First-principles data

reaction Ir(cod)(Cp)* → Ir(Cp)* + cod* on Ir(100), cod: 1,5-cyclooctadiene; harmonic transition-state theory on RPBE//rev-vdW-DF2 (remark: only an estimate, as no saddle converged); log10(k<sub>1</sub>/s⁻¹), forward step, T = 200 °C: -26.4; log10(k<sub>1</sub>/s⁻¹), forward step, T = 300 °C: -19.6; log10(k<sub>1</sub>/s⁻¹), forward step, T = 400 °C: -14.8; log10 of the reverse reaction rate per site in s⁻¹ at unit coverages and 300 °C: -42.2; log10 of the reactive uptake coefficient per gas-surface collision at T = 300 °C: -36.8
CH<sub>3</sub>NCH<sub>2</sub>* → CH<sub>3</sub>NCH* + H* on the Al-terminated D0₂₃ ZrAl<sub>3</sub>(110) surface; harmonic transition-state theory on RPBE//rev-vdW-DF2; log10(k<sub>1</sub>/s⁻¹), forward step, T = 200 °C: 6.4; log10(k<sub>1</sub>/s⁻¹), forward step, T = 300 °C: 7.6; log10(k<sub>1</sub>/s⁻¹), forward step, T = 400 °C: 8.4; log10 of the reverse reaction rate per site in s⁻¹ at unit coverages and 300 °C: 2.0; log10 of the reactive uptake coefficient per gas-surface collision at T = 300 °C: -5.1
decomposition of (CH<sub>3</sub>)<sub>3</sub>CNH<sub>2</sub>* into CH<sub>3</sub>C(CH<sub>2</sub>)(CH<sub>3</sub>)NH<sub>2</sub>* and H* over Rh(111) with MeCp preadsorbed at 1.9 × 10¹⁴ cm⁻², surface cell area 1.57 nm²; harmonic transition-state theory on rev-vdW-DF2 (remark: this method missed its lab check on clean surfaces' barriers; may be too fast, as any rise to the separated fragments isn't counted); log10(k<sub>1</sub>/s⁻¹), forward step, T = 200 °C: 4.8; log10(k<sub>1</sub>/s⁻¹), forward step, T = 300 °C: 6.1; log10(k<sub>1</sub>/s⁻¹), forward step, T = 400 °C: 7.0
the reaction Ti(CH3)Cl3* → TiCl3* + CH3* on Al-terminated Al3Ti(110) precovered with 17.1 Al per nm², 1.4 nm² cell; harmonic transition-state theory on RPBE//rev-vdW-DF2 (remark: the path may rise further; only an estimate, as no saddle converged; may be too fast, as any rise to the separated fragments isn't counted; the reactant is unbound in this method, so this means little); log10(k<sub>1</sub>/s⁻¹), forward step, T = 200 °C: 9.0; log10(k<sub>1</sub>/s⁻¹), forward step, T = 300 °C: 9.5; log10(k<sub>1</sub>/s⁻¹), forward step, T = 400 °C: 9.9
reaction Al(dmap)* → Al* + dmap* on Al/Cu-terminated θ-CuAl2(101), dmap: 1-dimethylamino-2-propoxide; harmonic transition-state theory on optB88-vdW//rev-vdW-DF2 (remark: the same calculation in rev-vdW-DF2 missed its lab check on barriers; the saddle has no imaginary mode on a rigid slab); log10(k<sub>1</sub>/s⁻¹), forward step, T = 200 °C: 2.5; log10(k<sub>1</sub>/s⁻¹), forward step, T = 300 °C: 4.4; log10(k<sub>1</sub>/s⁻¹), forward step, T = 400 °C: 5.7; log10 of the reverse reaction rate per site in s⁻¹ at unit coverages and 300 °C: 7.2
Si<sub>3</sub>H<sub>8</sub>* → SiH<sub>3</sub>SiHSiH<sub>3</sub>* + H* on Cl-precovered, Si-terminated tetragonal WSi<sub>2</sub>(112) (8.0 Cl/nm²), surface cell area 1.24 nm²; harmonic transition-state theory on RPBE//rev-vdW-DF2 (remark: the surface itself rearranges; the layer rearranges into a lower form than its reference; the layer has a lower arrangement that the search missed; counts from the reactant's rearranged layer; the top may be too high, as its layer is in a higher form than the reactant's; may include a further rebuilding of the surface; the reactant is unbound in this method, so this means little); log10(k<sub>1</sub>/s⁻¹), forward step, T = 200 °C: -13.0; log10(k<sub>1</sub>/s⁻¹), forward step, T = 300 °C: -8.8; log10(k<sub>1</sub>/s⁻¹), forward step, T = 400 °C: -5.8
(CH3)2NNH2* → N(CH3)2* + NH2* on CO-precovered Ru(0001) (9.8 CO/nm²), 1.02 nm² cell; harmonic transition-state theory on rev-vdW-DF2 (remark: this method missed its lab check on clean surfaces' barriers; the layer rearranges into a higher form than its reference, and a lower one may exist; may be too fast, as any rise to the separated fragments isn't counted); log10(k<sub>1</sub>/s⁻¹), forward step, T = 200 °C: 2.8; log10(k<sub>1</sub>/s⁻¹), forward step, T = 300 °C: 4.6; log10(k<sub>1</sub>/s⁻¹), forward step, T = 400 °C: 6.0
reaction NiCp(NO)* → Ni(Cp)* + NO* on Ni/Si-terminated NiSi(111) precovered with 2.6 Si per nm², surface cell area 1.16 nm²; harmonic transition-state theory on RPBE//rev-vdW-DF2 (remark: an adsorbed state may be short-lived; may be too fast, as any rise to the separated fragments isn't counted); log10(k<sub>1</sub>/s⁻¹), forward step, T = 200 °C: 12.5; log10(k<sub>1</sub>/s⁻¹), forward step, T = 300 °C: 12.6; log10(k<sub>1</sub>/s⁻¹), forward step, T = 400 °C: 12.6
the reaction Si2H6* → 2 SiH3* on Mo(110) precovered with 3.6 Br per nm², 1.12 nm² cell; harmonic transition-state theory on rev-vdW-DF2 (remark: this method missed its lab check on clean surfaces' barriers; an adsorbate has partly split; it may split as it lands; the barrier may be far too high, as the path may not begin at the reactant's lowest pose; only an estimate, as no saddle converged); log10(k<sub>1</sub>/s⁻¹), forward step, T = 200 °C: 8.4; log10(k<sub>1</sub>/s⁻¹), forward step, T = 300 °C: 9.2; log10(k<sub>1</sub>/s⁻¹), forward step, T = 400 °C: 9.7
the reaction Al(N(CH3)2)* → Al* + N(CH3)2* on Al/Cu-terminated η2-CuAl(001) (axes b < c < a); harmonic transition-state theory on RPBE//rev-vdW-DF2; log10(k<sub>1</sub>/s⁻¹), forward step, T = 200 °C: 5.8; log10(k<sub>1</sub>/s⁻¹), forward step, T = 300 °C: 7.3; log10(k<sub>1</sub>/s⁻¹), forward step, T = 400 °C: 8.3; log10 of the reverse reaction rate per site in s⁻¹ at unit coverages and 300 °C: 8.4
step in which adsorbed CH<sub>3</sub>NC(CH<sub>3</sub>)O and adsorbed O react to give adsorbed CH<sub>3</sub>C(O)NCH<sub>2</sub> and adsorbed OH on Co(0001); harmonic transition-state theory on rev-vdW-DF2 (remark: this method missed its lab check on barriers); log10 of the forward rate constant in s⁻¹ at 200 °C, per site at unit coverages: 0.6; log10 of the forward rate constant in s⁻¹ at 300 °C, per site at unit coverages: 2.7; log10 of the forward rate constant in s⁻¹ at 400 °C, per site at unit coverages: 4.2; log10 of the reverse reaction rate per site in s⁻¹ at unit coverages and 300 °C: 5.1
the reaction Ta(CH3O)3(NH)* + H* → Ta(CH3O)2(NH)* + CH3OH* on N-terminated ε-TaN(10-11); harmonic transition-state theory on optB88-vdW//rev-vdW-DF2 (remark: the same calculation in rev-vdW-DF2 missed its lab check on barriers; a lower path, on which other bonds change too, may exist; only an estimate, as no saddle converged); log10 of the forward rate constant in s⁻¹ at 200 °C, per site at unit coverages: -10.2; log10 of the forward rate constant in s⁻¹ at 300 °C, per site at unit coverages: -5.8; log10 of the forward rate constant in s⁻¹ at 400 °C, per site at unit coverages: -2.7; log10 of the reverse reaction rate per site in s⁻¹ at unit coverages and 300 °C: 1.7